Within MACE-MPA-0 (machine-learned potential), Ni5Cu7 (space group P3m1) (remark: without LO-TO splitting) is found to have a highest Γ-point phonon frequency of 267 cm^-1.
Within PET-OMAD-S+D3(BJ) (machine-learned potential), Br2GeLa2 (space group P-3m1, no. 164) (remark: doubtful: it relaxed to a cell whose proportions differ from the given one's by over 8%; without LO-TO splitting) is found to have a highest Γ-point phonon frequency of 163 cm^-1.
Y3Co7Ni2 (space group R-3m) was studied in r²SCAN (remark: doubtful; without LO-TO splitting), where its highest Γ-point phonon frequency equals 281 cm^-1.
Br12CrCs4Sn (space group R-3m, no. 166) was studied in MACE-MPA-0 (machine-learned potential) (remark: without LO-TO splitting), where its highest Γ-point phonon frequency equals 206 cm^-1.
CoGeTi (space group P63/mmc, no. 194) was studied in r²SCAN (remark: without LO-TO splitting), where its highest Γ-point phonon frequency equals 354 cm^-1.
Within GGA-PBEsol, Co2Fe2Si (space group R-3m, no. 166) (remark: without LO-TO splitting) is found to have a highest Γ-point phonon frequency of 356 cm^-1.
Within PET-OMAD-S (machine-learned potential), Al2Ca2Cu5 (space group P4/mmm, no. 123) (remark: without LO-TO splitting) is found to have a highest Γ-point phonon frequency of 324 cm^-1.
Cu3Mg2Si (space group R-3m, no. 166) was studied in PET-OMat-S (machine-learned potential) (remark: without LO-TO splitting), where its highest Γ-point phonon frequency equals 374 cm^-1.
BCaRu2Si2 (space group P4/mmm, no. 123) was studied in GGA-PBEsol (remark: without LO-TO splitting), where its highest Γ-point phonon frequency equals 608 cm^-1.
Within PET-MAD-S 1.6+D3(BJ) (machine-learned potential), Cd2Se3Sn2Te (space group C2/m, no. 12) (remark: without LO-TO splitting) is found to have a highest Γ-point phonon frequency of 150 cm^-1.
Within r²SCAN, As2Cd2Sr (space group P-3m1, no. 164) (+0.8% strain applied along the [0001] axis) (remark: without LO-TO splitting) is found to have a highest Γ-point phonon frequency of 166 cm^-1.
Within GGA-PBEsol, AlAuTa2 (space group I4/mmm, no. 139) (remark: without LO-TO splitting) is found to have a highest Γ-point phonon frequency of 313 cm^-1.
Within GGA-PBEsol, Cd6STe5 (space group P3m1, no. 156) (remark: without LO-TO splitting) is found to have a highest Γ-point phonon frequency of 269 cm^-1.
Within PET-MAD-S 1.6 (machine-learned potential), AuMoNb6 (space group Amm2, no. 38) (remark: without LO-TO splitting) is found to have a highest Γ-point phonon frequency of 232 cm^-1.
HfTa (space group Pm-3m, no. 221) (-2.25% equibiaxial strain in (001), other strain components zero) was studied in HSE (remark: without LO-TO splitting), where its highest Γ-point phonon frequency equals 146 cm^-1.
Within DFT-LDA, Ba2PdTe (space group R-3m) (remark: without LO-TO splitting) is found to have a highest Γ-point phonon frequency of 121 cm^-1.
In2AlP3 (space group Imm2) (on the lattice of In2AlAs3) was studied in GGA-PBEsol (remark: without LO-TO splitting), where its highest Γ-point phonon frequency equals 355 cm^-1.
Within GGA-PBEsol, NNbRu (space group P4/nmm, no. 129) (remark: without LO-TO splitting) is found to have a highest Γ-point phonon frequency of 581 cm^-1.
Ti2VAu (space group P42/mmc) was studied in PET-OMat-S (machine-learned potential) (remark: without LO-TO splitting), where its highest Γ-point phonon frequency equals 318 cm^-1.
Within GGA-PBEsol, Mo6Ru7 (space group R-3m, no. 166) (remark: without LO-TO splitting) is found to have a highest Γ-point phonon frequency of 322 cm^-1.
Within SevenNet-l3i5 (machine-learned potential), Nb2Ru (space group I4/mcm) (remark: without LO-TO splitting) is found to have a highest Γ-point phonon frequency of 198 cm^-1.
Within MACE-MPA-0 (machine-learned potential), KCaTa2O6 (space group Fm-3m) (remark: without LO-TO splitting) is found to have a highest Γ-point phonon frequency of 784 cm^-1.
La4RhAg3 (space group Pmm2) was studied in HSE (remark: without LO-TO splitting), where its highest Γ-point phonon frequency equals 139 cm^-1.
Li3Ru2Y (space group P6/mmm, no. 191) was studied in GGA-PBEsol (remark: without LO-TO splitting), where its highest Γ-point phonon frequency equals 617 cm^-1.